According to r2SCAN meta-GGA, an undercoordinated Si atom with one dangling bond and one bond each to Ge, O and Si in the vicinity of the interface of SiO2 with strained Si0.5Ge0.5(001) lattice-matched to Si (0.7 Å into the Si0.5Ge0.5 from interface 2) (remark: one site in one model; shallow levels aren't counted) has a q (E_VBM ≤ EF ≤ E_CBM, Si0.5Ge0.5) of 0.00 e. At the r2SCAN meta-GGA level, a Si dangling bond (backed by one Ge, one O and one Si) with P in place of the Si near the interface of HfO2/SiO2 on Si0.5Ge0.5(001) strained to Si (0.6 Å into the Si0.5Ge0.5 from interface 1, the upper (001) face of Si0.5Ge0.5 against SiO2) (remark: one site in one model; shallow levels aren't counted) shows a q (E_VBM ≤ EF ≤ E_CBM, Si0.5Ge0.5) of 0.00 e.